1. Pt₃Sc₄ (No. 166): r2SCAN meta-GGA hyperbolic bandwidth 0.00 eV, ⟨ε2^inter⟩ (800–2500 nm) 37
2. AlPtNd (No. 62): r2SCAN meta-GGA hyperbolic bandwidth 0.00 eV, ⟨ε2^inter⟩ (800–2500 nm) 45
3. Sr2MgPd4Zn3 (P-4m2): r2SCAN meta-GGA hyperbolic bandwidth 0.00 eV, ⟨ε2^inter⟩ (800–2500 nm) 43
4. SnNi₆Ti (No. 123): r2SCAN meta-GGA hyperbolic bandwidth 0.00 eV, ⟨ε2^inter⟩ (800–2500 nm) 56
5. GaZn₁₂Ag₃ (No. 123): r2SCAN meta-GGA hyperbolic bandwidth 0.00 eV, ⟨ε2^inter⟩ (800–2500 nm) 65
6. BaNiAuGa2 (P4/nmm): r2SCAN meta-GGA hyperbolic bandwidth 0.00 eV, ⟨ε2^inter⟩ (800–2500 nm) 36
7. Y4GeN3 (P63/mmc): r2SCAN meta-GGA hyperbolic bandwidth 0.00 eV, ⟨ε2^inter⟩ (800–2500 nm) 21
8. In₄Pd₄Ba (No. 87): r2SCAN meta-GGA hyperbolic bandwidth 0.00 eV, ⟨ε2^inter⟩ (800–2500 nm) 28
9. Ti₃SbN (No. 63): r2SCAN meta-GGA hyperbolic bandwidth 0.00 eV, ⟨ε2^inter⟩ (800–2500 nm) 41
10. Au2TeSe (Cm): r2SCAN+rVV10 hyperbolic bandwidth 0.03 eV, ⟨ε2^inter⟩ (800–2500 nm) 12
11. Rh₅NiCo₂ (No. 139): r2SCAN meta-GGA hyperbolic bandwidth 0.00 eV, ⟨ε2^inter⟩ (800–2500 nm) 71
12. Zn₃Mg₂Sc (No. 164): r2SCAN meta-GGA hyperbolic bandwidth 0.00 eV, ⟨ε2^inter⟩ (800–2500 nm) 51
13. Ga₃Sr₂Ba₂ (No. 12): r2SCAN meta-GGA hyperbolic bandwidth 0.00 eV, ⟨ε2^inter⟩ (800–2500 nm) 30
14. Ca2Ag2Si (C2/c): r2SCAN meta-GGA hyperbolic bandwidth 0.00 eV, ⟨ε2^inter⟩ (800–2500 nm) 33
15. Ca2Rh3CuSn4 (P-4m2): r2SCAN meta-GGA hyperbolic bandwidth 0.00 eV, ⟨ε2^inter⟩ (800–2500 nm) 38
16. ScZr5 (P-62m): r2SCAN meta-GGA hyperbolic bandwidth 0.00 eV, ⟨ε2^inter⟩ (800–2500 nm) 47